Task: estimate the r2SCAN meta-GGA result for a (0 0 1)-oriented surface of monoclinic Ca2Ir2Ge [C2/c, monoclinic] (outermost layer half a layer of Ge, subsurface Ca).
Answer: isotropic part of the surface stress tensor (positive for tension) 1.9 N/m

Q: What does HSE06 hybrid DFT give for nitrogen on the oxygen site in orthorhombic SrZn2O3 [Immm, orthorhombic] (site 4j at 0.5 0 0.2)?
A: The charge-state transition level (+3/0) referenced to the VBM is 0.41 eV, the charge-state transition level (+3/0) under the CBM is 2.57 eV, the charge-state transition level (0/-1) referenced to the VBM is 0.99 eV and the charge-state transition level (0/-1) under the CBM is 1.99 eV.

Q: What does r2SCAN meta-GGA give for a (0 1 0)-oriented surface of triclinic potassium peroxodisulfate (K2S2O8) [P-1, triclinic] (outermost layer O, subsurface K, from the bulk band edges)?
A: The EA is 2.74 eV.

Task: estimate the r2SCAN meta-GGA result for a (1 0 1)-oriented surface of orthorhombic dicesium chromate (Cs2CrO4) [Pnma, orthorhombic] (outermost layer 2 O, subsurface Cs).
Answer: shift of the outer O atoms toward the vacuum, relative to the slab midplane -0.16 Å

Q: What does r²SCAN with HSE06 band edges give for manganese on the magnesium site in rhombohedral ordered Mg0.5Cd0.5O [R-3m, rhombohedral]?
A: The ZPL for capture of a valence-band hole (initial charge state +1) is 2.10 eV, the reorganisation energy λ for hole capture by a centre of charge +1 is 1.07 eV, the average vibrational quantum for hole capture by a center of charge +1 is 48 meV, the lower bound to the Huang-Rhys S factor for hole capture at a centre in charge state +1 is 22.4, the crossing-point barrier for nonradiative multiphonon hole capture by the center in charge state +1 is 0.24 eV and the free-to-bound emission peak (radiative hole capture, initial q = +1) is 1.02 eV.

Q: What does HSE06 hybrid DFT give for Al on N's site in Al11O15N [P1]?
A: The charge-state transition level (+1/0) referenced to the VBM is 4.94 eV, the charge-state transition level (+1/0) under the CBM is 1.01 eV, the charge-state transition level (0/-1) referenced to the VBM is 5.68 eV, the charge-state transition level (0/-1) under the CBM is 0.27 eV, the charge-state transition level (-1/-2) referenced to the VBM is 5.77 eV and the charge-state transition level (-1/-2) under the CBM is 0.18 eV.

Q: What does r²SCAN+rVV10 give for a (2 0 -1)-oriented surface of monoclinic ordered CdSnSb0.5P1.5 [C2, monoclinic] (outermost layer half a layer of P, subsurface Cd, from the bulk band edges)?
A: The EA is 4.57 eV.

Task: estimate the r²SCAN with HSE06 band edges result for an interstitial hydrogen atom in orthorhombic Sr2BN2F [Pnma, orthorhombic] (in the growth that favours it most).
Answer: charge-state +1 formation energy (EF at the VB maximum) -0.64 eV, charge-state 0 formation energy (EF at the VB maximum) 2.19 eV and charge-state -1 formation energy (EF at the VB maximum) 3.74 eV

Q: What does r²SCAN with HSE06 band edges give for Zr on Y's site in YScO2Se [P21/m] (remark: further charges may be stable)?
A: The number of unpaired electrons in the +1 charge state is 0.00 and the number of unpaired electrons in the 0 charge state is 1.

Task: estimate the HSE06 hybrid DFT result for a (0 0 1)-oriented surface of post-perovskite CaPtO3 (outermost layer CaO, subsurface O, from the bulk band edges).
Answer: E_vac − E_VBM 4.94 eV

Task: estimate the r²SCAN+rVV10 with HSE06 band edges result for an interstitial hydrogen atom in trigonal antimony(III) iodide.
Answer: charge-state transition level (+1/-1) referenced to the VBM 1.31 eV and charge-state transition level (+1/-1) under the CBM 1.30 eV

Task: estimate the HSE06 hybrid DFT result for a (1 1 0)-oriented surface of orthorhombic CaWON2 [Pmc2_1, orthorhombic] (outermost layer O, subsurface N, from the bulk band edges).
Answer: E_vac − E_VBM 6.43 eV

Task: estimate the r²SCAN with HSE06 band edges result for Al on Ca's site in Ca3AlN3 [P21/c] (site 4e at 0.35 0.72 0.8) (remark: further charges may be stable).
Answer: charge-state transition level (+1/-1) referenced to the VBM 3.09 eV and charge-state transition level (+1/-1) under the CBM 0.55 eV

Q: What does r2SCAN meta-GGA give for a single Ga ↔ In site swap in monoclinic ordered In0.125Ga0.875N [Cm, monoclinic] (charge: 0)?
A: The energy required to interchange two atoms on nearby lattice sites is -0.40 eV.

Q: What does HSE06 hybrid DFT give for carbon on the antimony site in hexagonal SrCuSb [P6_3/mmc, hexagonal]?
A: The charge-state transition level (0/-1) referenced to the VBM is 0.00 eV and the charge-state transition level (0/-1) under the CBM is 0.40 eV.

Q: What does r2SCAN meta-GGA give for the (10-11) surface of Y10IrAl3 [P63/mmc] (ending in half a plane of Y over Y and 2 Al)?
A: The shift of the outer Y atoms toward the vacuum, relative to the slab midplane is 0.11 Å.